DFT results

At the PBEsol level, a single In adatom at an A step (with a square microfacet) of Al(111) (remark: the same calculation in r2SCAN+rVV10 missed its lab check on barriers) shows a terrace hopping barrier, upper terrace of 0.019 eV, a hop barrier for an adatom attached at the step's foot, moving along the step of 0.201 eV, an E_a for step descent by hopping (initial state at the upper step edge) of 0.237 eV, an additional step-edge barrier for hopping down, taken as descent saddle energy minus terrace saddle energy of 0.207 eV, a step-descent barrier by exchange, from the upper step edge of 0.173 eV and a Schwoebel barrier for exchange at the step edge (descent saddle less terrace saddle) of 0.143 eV.

According to HSE06, a gallium antisite on the arsenic site next to an arsenic vacancy defect in ZB gallium arsenide (lowest-energy structure taken separately for each charge) has a relaxation volume in charge state -1 with the Fermi level at the valence band maximum of -4.3 Å3, a trace of the relaxation volume tensor for q = -1, E_F at the CBM of -23.0 Å3, a min. slope of formation energy vs. (001) biaxial tensile strain across orientational variants of the defect, q = -1, E_F = VBM of -22 meV/%, a largest (most positive) strain derivative of the formation energy among defect orientations, (001) biaxial tension, charge state -1, Fermi level at the valence band maximum of 60 meV/%, a strain derivative of the defect formation energy for uniaxial stress along [110] (tensile strain positive), charge state -1, E_F at the VBM, minimum over defect orientations of -26 meV/% and an upper limit over orientations of the formation energy vs. tensile strain slope, uniaxial stress along [110], charge -1, Fermi energy at the valence band edge of 85 meV/%.

According to r2SCAN, vanadium replacing indium in wurtzite indium nitride (defect charge of +2) has a V off-site displacement Δr of 0.01 Å.

At the rev-vdW-DF2 with HSE06 band edges level, rhodium replacing barium in rhombohedral barium titanate (Δμ_i = 0 for all elements, relative to the elemental phases) (remark: not checked against measurements) shows an E_form (E_F at midgap) of 7.67 eV and a defect charge state q (E_F at midgap) of 1 e.

According to r2SCAN+rVV10//rev-vdW-DF2, the dissociation of adsorbed SiH3N(CH3)2 into adsorbed N(CH3)2 and SiH3 on the Ru/Si-terminated (110) surface of CsCl-structured RuSi bearing 14.4 Si atoms per nm² (in-plane cell area 0.97 nm²) (remark: the same calculation in rev-vdW-DF2 missed its lab check on clean surfaces' barriers; it binds differently on the clean surface) has a transition-state destabilisation relative to the clean surface, both energies referenced to the gas (positive = less stable) of 0.96 eV.

According to one-shot HSE06 on r2SCAN+rVV10 orbitals and geometries, a freestanding Hf0.5Zr0.5O2 membrane with (011) faces and 8 cation layers, derived from the antipolar orthorhombic Pbca polymorph (cations ordered in alternating Hf and Zr planes, 6 H2O added to each face of the 73 Å² surface cell, Miller indices for a 10.0 × 5.2 × 5.1 Å cell) (remark: not checked against measurements; some molecules are loosely bound and turn easily; sensitive to the arrangement of H) has an ionization potential change ΔI compared with the bare slab (bulk valence band top to vacuum level, both faces averaged) of -0.84 eV.

At the harmonic transition-state theory on RPBE//rev-vdW-DF2 level, the reaction Al(CH3)* → Al* + CH3* on Al-terminated Al3Ta(110) precovered with 17.2 Al per nm² (in-plane cell area 1.4 nm²) (remark: the surface itself rearranges; the saddle has no imaginary mode on a rigid slab) shows a log10(k_rev/s⁻¹) at 300 °C, per site at unit coverages of 8.9.

At the r2SCAN level, a Zn atom (with a share of the trapped electrons; neighbours O at 1.97 and 2.03 Å; nearest metal Zn at 2.47 Å; 1.23 Å from the defect) at an O vacancy with one H 2.7 Å away (charge -1; as H on metal; the missing O was bonded to 1 In and 2 Zn; the metals nearest to the vacant site are Zn at 1.2 Å, Zn at 1.8 Å, In at 2.3 Å, Ga at 2.9 Å and Ga at 2.9 Å) in amorphous InGaZnO4 (remark: not checked against measurements; a learned potential made the glass; metals trap two of the electrons, and in HSE06 such forms are almost never as stable as charge +1; without the cell's charged background, about 0.2 eV higher per unit of positive charge; with the core hole its sign may differ) shows an initial-state chemical shift of the Zn 1s binding energy from its mean in the defect-free film of 1.17 eV and a Zn 1s binding energy shift in the initial-state approximation, relative to the same atom without the defect of 1.20 eV.

At the r2SCAN ΔSCF level, an O atom (neighbours Zn at 1.90 Å (which has 4 O), Zn at 1.95 Å (4 O), Zn at 1.97 Å (4 O), Zn at 2.05 Å (4 O)) in amorphous In-Zn oxide (In:Zn = 1:3) (defect-free, quenched sample 7) (remark: not checked against measurements; a learned potential made the glass) shows a ΔBE(O 1s) relative to the O mean in the defect-free film of 0.04 eV.

According to harmonic transition-state theory on r2SCAN+rVV10//rev-vdW-DF2, the reaction Zn(Me-amd)(C2H5)* → Zn(Me-amd)* + C2H5* on Co(0001) (Me-amd: N,N'-dimethylacetamidinate) (remark: the same calculation in rev-vdW-DF2 missed its lab check on barriers; an earlier saddle may be higher; a reactant or product has no intact minimum) has a log10(k_rev/s⁻¹) at 300 °C, per site at unit coverages of -0.1.

At the HSE06 level, cerium replacing dysprosium in dysprosium oxide in Ia-3 (8a site, CN = 6 (O), d_avg = 2.28 Å) shows a minimum Ce–O interatomic distance in charge state +1 of 2.24 Å, an off-centre displacement of the Ce atom at charge +1 of 0.00 Å, a minimum Ce–O interatomic distance in charge state 0 of 2.36 Å, an off-centre displacement of the Ce atom at charge 0 of 0.00 Å, a minimum Ce–O interatomic distance in charge state -1 of 2.36 Å and an off-centre displacement of the Ce atom at charge -1 of 0.13 Å.

At the PBE0-D3(BJ)//ωB97X-D3(BJ) level, the gas-phase insertion Ru(CH3)Cp(CO)2 + SiF2 → Ru(SiF2CH3)Cp(CO)2 (remark: the same calculation in ωB97M-V missed its lab check on transition metals' reaction enthalpies) shows a Δ_rH(298 K) of -306.5 kJ/mol.